Simulation summary

* orthorhombic LaNiRhIn in Pmma, No. 51: r2SCAN meta-GGA cell volume per atom 20.4 Å^3/atom
* tetragonal Dy5Zn3 in I4/mcm, No. 140, (213) facet: r2SCAN meta-GGA (remark: perhaps lowered by a distortion) surface energy per unit area 1.15 J/m²
* Sc4SeS2 in R-3m, (10-17) surface: r2SCAN meta-GGA (remark: on (10−17), next to Sc) r2SCAN activation energy for dissociation of adsorbed NH3 0.64 eV, r2SCAN energy of NH3 fragments coadsorbed on neighboring sites -2.84 eV, r2SCAN TS energy for NH3 dissociation relative to the gas-phase molecule and clean surface -0.352 eV
* tetragonal TiTa2 in I4/mmm, No. 139: r2SCAN meta-GGA bulk modulus 155 GPa
* BaSrPb2O6 in Pmc21: r2SCAN+rVV10 ΔEf -1.99 eV/atom
* cuspidine-type Nd4Ga2O9: r2SCAN meta-GGA bulk modulus 124 GPa
* antiperovskite Sc3InC in Pm-3m, (310) surface: r2SCAN+rVV10 surface energy per unit area 2.11 J/m²
* Ca2NCl in R-3m, (10-17) surface: r2SCAN+rVV10 surface energy per unit area 0.78 J/m²
* In24VSi11S36 in P1: r2SCAN meta-GGA cell volume per atom 26.7 Å^3/atom
* triclinic MoIn3Al8Sb12 in P1, No. 1, (2-11) facet: r2SCAN meta-GGA surface energy per unit area 0.65 J/m²
* monoclinic Pb2WO5 in C2/m, No. 12: r2SCAN meta-GGA ΔEf -1.87 eV/atom
* cubic ordered Cd0.125Zn0.875Se in F-43m, No. 216: r2SCAN+rVV10 density ρ 5.39 g cm⁻³, energy relative to the most stable decomposition products 11 meV atom⁻¹, cohesion energy 2.97 eV/atom
* OsZn16Sn15Sb16P16 in P1: r2SCAN+rVV10 magnetic moment 0.00 μB/atom
* triclinic Ag16Cu8IrO4(PO4)7 in P1, No. 1: r2SCAN meta-GGA density ρ 6.39 g cm⁻³, energy relative to the most stable decomposition products 108 meV atom⁻¹, cohesion energy 4.23 eV/atom
* tetragonal ErSF in P4/nmm, No. 129: DD-RSH-CAM (remark: 4f levels left out) calculated smallest vertical gap relative to the band gap Eg, both from DD-RSH-CAM 0.00 eV
* hexagonal Co4Ni3 in P6_3/m, No. 176, F interstitial: r2SCAN meta-GGA single-atom fluorine binding energy in the host -0.74 eV, ΔV on adding one F atom 16.6 Å^3, net spin moment change of the simulation cell after inserting one fluorine atom 1.42 μB
* Zn3V2O8 in Cmce: r2SCAN meta-GGA cell volume per atom 11.1 Å^3/atom
* orthorhombic V2FeGe in Ama2, No. 40: r2SCAN meta-GGA magnetic moment 0.00 μB/atom
* tetragonal CuAu6In2 in P4_2/mnm, No. 136, neutral vacant In site: r2SCAN meta-GGA vacancy-induced Δμ_tot 0.00 μB
* cubic ZrMo2O8 in P2_13, No. 198: r2SCAN meta-GGA density ρ 3.51 g cm⁻³, energy relative to the most stable decomposition products 9 meV atom⁻¹, cohesion energy 6.13 eV/atom [observed: ZrMo2O8 (monoclinic, C2/c): density 4.771 g/cm³ (powder, X-ray density, X-ray diffraction)]
* 4H-BaMnO3 in P6_3/mmc, No. 194: a search for hops corrected in HSE06 (with a learned potential, which alone relaxed some or all structures) (remark: here with no correction for the supercell's size) V_O diffusion barrier E_mig for transport in all three directions at the HSE06 level 1.35 eV
* tetragonal HgCo(SeCN)4 in I-4, No. 82: r2SCAN+rVV10 (remark: the magnetic order is undecided) largest local moment 2.38 μB, μ0M 0.12 T, ferromagnetic stabilization energy relative to the lowest competing magnetic order 0.0 meV per magnetic atom
* orthorhombic Ti2NbAl, (110) facet: r2SCAN meta-GGA (remark: on (110), next to Ti) r2SCAN activation energy for dissociation of adsorbed H2O 0.29 eV, r2SCAN TS energy for H2O dissociation relative to the gas-phase molecule and clean surface -0.749 eV
* tetragonal Cs2K2TeO5 in P4_2/mnm, No. 136: r2SCANh calculated Eg 3.80 eV